Computed values

* (11$\bar{2}$0)-oriented trigonal TaVN surface (P3m1, No. 156), 7.5 Å thin film: DFT (PBEsol) density of states within about 0.2 eV of the Fermi level 0.793 states/eV per atom
* (11$\bar{2}$0)-oriented trigonal HfNbCSn surface (P$\bar{3}$m1, No. 164), 4.9 Å thin film: hybrid DFT (HSE06) density of states within about 0.2 eV of the Fermi level 0.440 states/eV per atom
* CaLaPd$_{4}$Ga$_{2}$, slab cut parallel to the (11$\bar{2}$0) plane, thickness ≈ 9 Å, Sr substituted for the outermost Ca: DFT (r2SCAN) density of states within about 0.2 eV of the Fermi level 0.562 states/eV per atom
* (100)-oriented orthorhombic Ta$_{2}$VRu$_{5}$ surface (Pbam, No. 55), 8.0 Å thin film: DFT (PBEsol) density of states within about 0.2 eV of the Fermi level 0.875 states/eV per atom
* rhombohedral NbV$_{2}$C$_{2}$ (R$\bar{3}$m, No. 166): DFT (PBEsol) density of states within about 0.2 eV of the Fermi level 0.523 states/eV per atom, shear modulus (Hill average) 137.6 GPa, Young's modulus (Hill average) 348.1 GPa, elastic constant C11 483.6 GPa, elastic constant C12 114.2 GPa, elastic constant C13 148.7 GPa
* Y5Te, (110) film, about 13 Å thick, with Lu for the outermost Y: DFT (PBEsol) density of states within about 0.2 eV of the Fermi level 1.401 states/eV per atom
* (010)-oriented orthorhombic Sc$_{2}$ZrCoCu$_{2}$Al$_{3}$ surface (Amm2, No. 38), 5.7 Å thin film: DFT-LDA density of states within about 0.2 eV of the Fermi level 0.977 states/eV per atom
* (100)-oriented tetragonal Nb$_{8}$Co surface (I4/mmm, No. 139), 4.8 Å thin film: DFT (PBEsol) density of states within about 0.2 eV of the Fermi level 1.109 states/eV per atom, spin polarisation near the Fermi level 2.92 %, largest spin moment on one atom 1.026 μB
* trigonal SnSiTe$_{3}$ (P$\bar{3}$1m, No. 162), 2D slab, 2-layer-thick film: N12 density of states within about 0.2 eV of the Fermi level 0.394 states/eV per atom
* hexagonal Sr$_{2}$CoCuP$_{2}$ (P$\bar{6}$m2, No. 187): DFT (PBEsol) density of states within about 0.2 eV of the Fermi level 0.660 states/eV per atom, spin polarisation near the Fermi level -2.25 %, shear modulus (Hill average) 43.29 GPa, Young's modulus (Hill average) 109.7 GPa, elastic constant C11 149.1 GPa, elastic constant C12 54.11 GPa
* (100)-oriented tetragonal YbMn$_{2}$Ge$_{2}$ surface (I4/mmm, No. 139), 5.8 Å thin film: hybrid DFT (HSE06) density of states within about 0.2 eV of the Fermi level 0.299 states/eV per atom, spin polarisation near the Fermi level 14.84 %, largest spin moment on one atom 3.614 μB
* monoclinic Pt$_{4}$NiCu$_{5}$ (C2/m, No. 12): optPBE-vdW density of states within about 0.2 eV of the Fermi level 0.914 states/eV per atom, spin polarisation near the Fermi level -8.49 %, largest spin moment on one atom 0.198 μB
* (101)-oriented tetragonal Y$_{5}$Pd$_{4}$In surface (P4/mmm, No. 123), 10.3 Å thin film: hybrid DFT (HSE06) density of states within about 0.2 eV of the Fermi level 0.467 states/eV per atom
* (101)-oriented tetragonal V$_{5}$GaGe$_{2}$ surface (I4/mcm, No. 140), 4.3 Å thin film: DFT (r2SCAN) density of states within about 0.2 eV of the Fermi level 0.949 states/eV per atom
* LaZrPd2Sb2 (P-3m1), (10-10) surface, 7.9 Å film: DFT (r2SCAN) density of states within about 0.2 eV of the Fermi level 0.557 states/eV per atom
* MgRh4Zn3 (R-3m), (11-20) surface, 8.5 Å film: DFT (r2SCAN) (remark: doubtful) density of states within about 0.2 eV of the Fermi level 0.775 states/eV per atom
* Mg$_{4}$PdZn$_{2}$, slab cut parallel to the (0001) plane, ~7 Å thick, indexed on the ordered crystal's axes, outermost Mg replaced by Li: DFT-LDA density of states within about 0.2 eV of the Fermi level 0.500 states/eV per atom
* (110)-oriented cubic TiNb$_{2}$Mo surface (Fm$\bar{3}$m, No. 225), 6.8 Å thin film: r2SCAN+SOC density of states within about 0.2 eV of the Fermi level 1.367 states/eV per atom
* (11$\bar{2}$0)-oriented hexagonal TiVMo$_{2}$N$_{4}$ surface (P$\bar{6}$m2, No. 187), 4.2 Å thin film: HSE12 density of states within about 0.2 eV of the Fermi level 0.229 states/eV per atom
* (100)-oriented tetragonal Sc$_{4}$TiSb$_{5}$ surface (I4/mmm, No. 139), 8.1 Å thin film: DFT (PBEsol) density of states within about 0.2 eV of the Fermi level 0.580 states/eV per atom
* (100)-oriented tetragonal FeCoPd$_{2}$ surface (I4/mmm, No. 139), 3.7 Å thin film: DFT (r2SCAN) density of states within about 0.2 eV of the Fermi level 0.667 states/eV per atom, spin polarisation near the Fermi level -50.33 %, largest spin moment on one atom 3.346 μB
* tetragonal TaW$_{5}$Mo$_{4}$ (P4/mmm, No. 123): r2SCAN+rVV10+SOC (remark: doubtful) density of states within about 0.2 eV of the Fermi level 0.486 states/eV per atom
* (0001)-oriented rhombohedral IrCo$_{2}$Al$_{4}$ surface (R$\bar{3}$m, No. 166), 6.5 Å thin film: r2SCAN+rVV10 density of states within about 0.2 eV of the Fermi level 0.627 states/eV per atom
* Hf6PtTe2 (P-62m), (10-10) surface, 6.6 Å film: DFT (r2SCAN) density of states within about 0.2 eV of the Fermi level 1.073 states/eV per atom
* Mo2Ni (I4/mcm), (101) surface, 3.7 Å film: DFT (PBEsol) density of states within about 0.2 eV of the Fermi level 1.312 states/eV per atom
* (010)-oriented orthorhombic PtNiCu$_{3}$ surface (Imm2, No. 44), 7.0 Å thin film: DFT-LDA density of states within about 0.2 eV of the Fermi level 0.962 states/eV per atom
* tetragonal TaNb$_{2}$Mo$_{5}$ (I4/mmm, No. 139): r2SCAN+SOC density of states within about 0.2 eV of the Fermi level 0.513 states/eV per atom
* (100)-oriented tetragonal BaGa surface (I4/mmm, No. 139), 11.0 Å thin film: rVV10+SOC (remark: doubtful) density of states within about 0.2 eV of the Fermi level 1.039 states/eV per atom
* (111)-oriented cubic K$_{2}$IrBr$_{6}$ surface, 11.7 Å thin film: BEEF-vdW density of states within about 0.2 eV of the Fermi level 1.037 states/eV per atom
* BaPtAuBiSb (P21/m), (100) surface, 9.8 Å film: DFT-LDA density of states within about 0.2 eV of the Fermi level 0.444 states/eV per atom
* (110)-oriented tetragonal La$_{2}$AsTe surface (P4/mmm, No. 123), 6.3 Å thin film: hybrid DFT (HSE06) density of states within about 0.2 eV of the Fermi level 0.405 states/eV per atom
* AuAg$_{4}$Sn, slab cut parallel to the (010) plane, ~9 Å thick, indexed on the ordered crystal's axes, outermost Sn replaced by Ga: PBEsol+D3 (remark: doubtful) density of states within about 0.2 eV of the Fermi level 0.404 states/eV per atom